Calculated properties

At the LAK on r2SCAN geometries level, an In atom (neighbours O at 2.04, 2.17, 2.28, 2.45 and 2.47 Å; nearest metal Zn at 2.80 Å; 2.12 Å from the defect) with the most spin in its sphere at an O vacancy holding one H (charge 0; as H on metal; the missing O was bonded to 1 In and 2 Zn; nearest metals Zn at 1.3 Å, Zn at 2.1 Å, In at 2.1 Å, Ga at 3.1 Å and Zn at 3.7 Å) in InGaZnO4 (amorphous, low density, 5.53 g/cm³) (remark: not checked against measurements; a learned potential made the glass; it may ionize in a larger cell; the isotropic part lacks core polarization; this form is never the stable one in HSE06) shows an isotropic ¹¹⁵In hyperfine coupling of 4105 MHz, a principal ¹¹⁵In hyperfine value (smallest in size) of 4032 MHz, a principal ¹¹⁵In hyperfine value (middle in size) of 4039 MHz and a principal ¹¹⁵In hyperfine value (largest in size) of 4245 MHz.

At the ωB97M-V//r2SCAN+rVV10 level, the reaction O-WF5* + NH3 → O-WF4(NH2)* + HF (co-reactant's ligand exchange; following O-H* + WF6 → O-WF5* + HF; the grafted W is bonded to one O of the surface) on hydroxylated α-cristobalite SiO2(101) with 4.9 single silanols per nm² (1.63 nm² cell) (remark: r2SCAN+rVV10 missed its lab check on barriers; a higher saddle may lie on the way; a lower path may exist; other bonds change too) shows an overall barrier (largest rise from any state to a later one, desorption included) of 1.26 eV.